intermetallic La$_{2}$CuSn in P2$_{1}$/m, #11 by DFT-r2SCAN => Curie point T$_{c}$ 115 K, Weiss temperature θ$_{W}$ 219 K
barium copper oxide BaCu$_{4}$O$_{4}$ in P4/nbm, #125 by DFT-r2SCAN => Curie point T$_{c}$ 168 K, magnon stiffness constant D 209 meV Å², exchange stiffness coefficient 1.3 pJ/m